r2SCAN+rVV10 gives the removal of one surface atom as SiF3(g) on dimer-reconstructed Si(100)-(2×1) surface, each dimer atom capped by one H, after uptake of 5.1 HF nm⁻² (1.18 nm² supercell) (remark: not checked against measurements; a rebuilt layer, which a real surface needn't reach; an upper bound) an energy required for removal at the least strongly held site found, any ligands being taken from the surface of 3.15 eV.